{"compound": "CdO", "space_group": "Fm-3m", "system": "+2% biaxial strain in the (110) plane", "method": "HSE06 hybrid DFT", "remark": "doubtful", "calculated smallest direct gap [eV]": 2.031, "expt.": "unstrained CdO (Fm-3m): smallest direct gap = 2.28 eV"}
{"compound": "Br2 Pt1", "space_group": "Pa-3", "system": "at the lattice parameters of PdBr2", "method": "HSE06 hybrid DFT", "density of states within about 0.4 eV of the Fermi level [states/eV per atom]": 0.419}